DFT results

compound	space group	method	volume [A^3/atom]
Co3Ni	I4/mmm	r2SCAN	10.7
CoNi3Cu3	Imm2	r2SCAN	10.9
Ti4MoC4	I4/m	PET-OMAD-S (machine-learned potential)	10.9
Hf3P	I-4	PBEsol	18.5
Ga3NPAs	Imm2	HSE06	17.7
TiTa5NiPt	Pmm2	EAM (force field)	17.3
La5CoAu2	Pbam	r2SCAN	29.1
Fe3Si4	C2/m	SevenNet-l3i5 (machine-learned potential)	12.5
Mg3HfTi2N6	C2/m	HSE06	10.2
Rh2Ir3Pt3	C222	r2SCAN	14.5
Fe7InCN	F-43m	PBEsol	10.5
PtSe	P6_3/mmc	mBEEF	18.0